| Formula | Symmetry | Functional | Magnetic moment [μB/atom] |
|---|---|---|---|
| CuGa5Se8 (copper gallium selenide) | P-42m, tetragonal | r2SCAN+rVV10 | 0.00 |